First-principles data

We ran r2SCAN with a full core hole on an O atom (neighbours Ga at 2.08 Å (which has 5 O), In at 2.14 Å (6 O), In at 2.19 Å (6 O), In at 2.22 Å (6 O)) in amorphous In-Ga mixed oxide with a molar In-to-Ga ratio of 2:1 (quenched, defect-free, sample ID 6, 1 eV broadening applied, energy calibrant: measured ZnO peak) (remark: such values missed their lab check; a learned potential made the glass) and found that its oxygen K-edge photoabsorption onset (defined by σ reaching 0.25 Mb) is 531.87 eV, its center of mass of the O K-edge XAS spectrum between 528 and 548 eV is 538.36 eV, its position of the 1st of 3 absorption peaks at the O K edge is 533.6 eV, its O K-edge absorption peak energy (2nd of 3 peaks) is 538.4 eV and its position of the 3rd of 3 oxygen K-edge X-ray absorption peaks is 546.4 eV.

When an O atom (neighbours Zn at 1.97 Å (which has 4 O), In at 2.10 Å (5 O), In at 2.13 Å (6 O), Zn at 2.19 Å (5 O)) in amorphous phase of In-Ga-Zn-O with 2:1:3 cation stoichiometry (quenched, defect-free, sample ID 6, 1 eV broadening applied, energy calibrant: measured ZnO peak) is calculated with r2SCAN with a full core hole (remark: such values missed their lab check; a learned potential made the glass), the oxygen K-edge photoabsorption onset (defined by σ reaching 0.25 Mb) is 532.01 eV, the center of mass of the O K-edge XAS spectrum between 528 and 548 eV is 538.26 eV, the position of the 1st of 2 absorption peaks at the O K edge is 534.5 eV and the O K-edge absorption peak energy (2nd of 2 peaks) is 545.2 eV.

We ran r2SCAN with half a core hole on the O atom (of those within 4 Å) whose 1s level changes most at an O vacancy (charge 0) in amorphous In-Zn mixed oxide with a molar In-to-Zn ratio of 1:1 (remark: such values missed their lab check; a learned potential made the glass; some sites may ionize in a larger cell; some sites aren't minima in HSE06; some sites include a lasting rearrangement of the glass) and found that its ⟨E_onset⟩ of O K-edge XAS over the 7 sites bound to 1 In and 3 Zn (σ = 0.25 Mb, 1 eV smearing, energy scale set by the measured ZnO peak) is 531.56 eV, its centre of gravity of the oxygen K-edge absorption spectrum over 528–548 eV, with 1 eV broadening and calibration to the measured peak of ZnO, averaged across 25 sites is 538.44 eV, its centre of gravity of the oxygen K-edge X-ray absorption from 528 to 548 eV, with 1 eV broadening and the energy scale set by the measured ZnO peak, smallest of 25 site values is 537.98 eV, its max E_centroid across 25 sites for O K-edge XAS (528–548 eV, 1 eV broadening, calibrated on the measured ZnO peak) is 538.97 eV, its 1σ scatter in the centre of gravity of the oxygen K-edge absorption among 25 sites is 0.27 eV and its site-averaged O K-edge NEXAFS centroid for the 10 atoms with a first coordination shell of 2 In and 2 Zn (528–548 eV window, 1 eV broadening, calibrated to the experimental peak position of ZnO) is 538.34 eV.

We ran r2SCAN with half a core hole on an O atom (neighbours Zn at 1.90 Å (which has 4 O), Zn at 1.98 Å (4 O), Zn at 2.22 Å (4 O), In at 2.32 Å (6 O)) in amorphous In-Zn mixed oxide with a molar In-to-Zn ratio of 1:2 (quenched, defect-free, sample ID 7, 1 eV broadening applied, energy calibrant: measured ZnO peak) (remark: such values missed their lab check; a learned potential made the glass) and found that its oxygen K-edge photoabsorption onset (defined by σ reaching 0.25 Mb) is 531.47 eV, its center of mass of the O K-edge XAS spectrum between 528 and 548 eV is 538.34 eV, its position of the 1st of 3 absorption peaks at the O K edge is 534.1 eV, its O K-edge absorption peak energy (2nd of 3 peaks) is 537.8 eV and its position of the 3rd of 3 oxygen K-edge X-ray absorption peaks is 546.1 eV.